[DFT-r2SCAN] Cu4ZnCdAl2Te8 in Amm2, +1% biaxial strain in the (001) plane, other dimensions held: density of states N(E) averaged over approximately E_F ± 0.4 eV = 0.489 states/eV per atom, strain energy per atom = 1.908 meV per atom, half-trace of the in-plane stress tensor (compression negative) = 1.069 GPa